Simulation summary

1. Cs₂Rh₂NiS₄ (cesium rhodium nickel sulfide) (Cmme, #67): TASK computed band gap 0.4 eV
2. AuCuBrI (P3m1): hybrid DFT (HSE06) computed band gap 1.3 eV
3. MnCo₃Pt₂Ni₂ intermetallic (P-4m2, #115), 16 GPa: DFT (r2SCAN) computed band gap 0.0 eV
4. Cu₃VSe₄ (copper vanadium selenide) (Pmn2₁, #31): HSE12s computed band gap 0.9 eV
5. ordered Li₃Pb₂Ta₀.₅Nb₀.₅N₄ (C2, #5), keeping the Li₆Ba₄TaNbN₈ lattice: hybrid DFT (HSE06) computed band gap 1.7 eV
6. TlKS (Pnma): hybrid DFT (HSE06) computed band gap 2.0 eV
7. CrFe3Te4 (P-43m), -3% biaxial strain in the (001) plane, other dimensions held: v2-sregTM computed band gap 0.0 eV
8. ordered BaCoSi₀.₂₅Ge₀.₇₅ (I4mm, #107), (001) plane strained biaxially by -1%: DFT (PBEsol) computed band gap 0.0 eV
9. ordered Cd₀.₅Mg₀.₃₇₅Zn₀.₁₂₅S₀.₂₅Te₀.₇₅ (Cm, #8), applied [010]–[100] shear of +3%: DFT (r2SCAN) computed band gap 1.4 eV
10. Y₂CAt₂ (P-3m1, #164), keeping the In₂CAt₂ lattice: r2SCAN+D3(BJ) (remark: doubtful: the gap is so narrow that the bands may be crossed or inverted) computed band gap 0.1 eV
11. AgSb₂PSe₂ (I-4m2, #119), keeping the AgIn₂PSe₂ lattice: hybrid DFT (HSE06) computed band gap 0.0 eV
12. YZnSn intermetallic (P6₃/mmc, #194), (0001) plane strained biaxially by +0.5%: vdW-DF3-opt2 computed band gap 0.0 eV
13. Sc₂Rh₄Au₂B (scandium rhodium gold boride) (I4/mmm, #139): MS0 computed band gap 0.0 eV
14. C11H15AgCl2N2O2 (P1): r2SCAN+D3(BJ) computed band gap 0.9 eV
15. C10H10Cl4N2Pt (C2/m), at 6 GPa: optB88-vdW computed band gap 0.9 eV
16. MgZrF₆ (magnesium hexafluorozirconate) (P4/mmm, #123), ordered P4/mmm structure with 67% unlike-atom pairs: AM05 computed band gap 4.2 eV
17. SbPSe (P4/nmm, #129): HSE06+D3(BJ) computed band gap 0.0 eV
18. ordered Tl₂Cd₀.₅Hg₀.₅SiS₄ (P-42m, #111): SOGGA11-X computed band gap 3.3 eV
19. HfZrB (hafnium zirconium boride) (P2/m, #10), (001) plane strained biaxially by -1.6%: DFT (PBEsol) computed band gap 0.0 eV
20. Ga2Ti2O7 (C2/m): DD-r2SCANH computed band gap 5.5 eV
21. AgIn₃P₂Se₂ (P-4m2, #115): DFT (PBEsol) computed band gap 0.0 eV
22. Mn₂MoN (manganese molybdenum nitride) (R3m, #160), (11-20) plane strained biaxially by -2%: DFT (PBEsol) computed band gap 0.0 eV
23. HfPdRuGa intermetallic (F-43m, #216), keeping the HfPdNiGa lattice: hybrid DFT (HSE06) computed band gap 0.0 eV
24. NaGaBi intermetallic (C2/m, #12): hybrid DFT (HSE06) computed band gap 0.0 eV
25. Te2O3F2 (P-1): r2SCANh computed band gap 4.5 eV
26. TaIr intermetallic (Pm-3m, #221): OFR2 computed band gap 0.0 eV
27. CaCd₃Se₂Te₂ (P3m1, #156): DFT (PBEsol) computed band gap 0.6 eV
28. SrZnF4 (I41/a), +1.5% biaxial strain in the (100) plane, other dimensions held: hybrid DFT (HSE06) computed band gap 7.4 eV
29. ordered CdS₀.₅Se₀.₂₅Te₀.₂₅ (P-4m2, #115): B3LYP computed band gap 1.6 eV
30. La4RuAg3 (Pmm2): DFT (PBEsol) computed band gap 0.0 eV
31. Hf4GaO8 (F-43m), -1% biaxial strain in the (001) plane: DFT (LDA) computed band gap 0.0 eV
32. CrNiF₆ (chromium nickel fluoride) (R-3, #148), (0001) plane strained biaxially by -1%: hybrid DFT (HSE06) computed band gap 2.7 eV